Crystal  Space group  System  Functional  Static dielectric constant
CsBeAs  No. 187  -  r2SCAN  10.0
La<sub>2</sub>Si<sub>2</sub>O<sub>7</sub>  No. 12  constrained to the La<sub>2</sub>Ti<sub>2</sub>O<sub>7</sub> lattice  PBEsol  16.6